Q: What does HSE06 give for ZnMo₂ [P-3m1]?
A: The enthalpy of formation is 0.1 eV atom⁻¹.

Q: What does PBEsol give for Cu3Ir4Si2 [P-3m1]?
A: The enthalpy of formation is -0.3 eV atom⁻¹.

Q: What does MS1 give for ordered Sn₁.₅Ge₀.₅C [Imm2] (remark: doubtful: it includes the strain energy of another functional's geometry)?
A: The enthalpy of formation is 0.7 eV atom⁻¹.

Q: What does LDA give for AgCs₃F₄ [Immm]?
A: The enthalpy of formation is -2.4 eV atom⁻¹.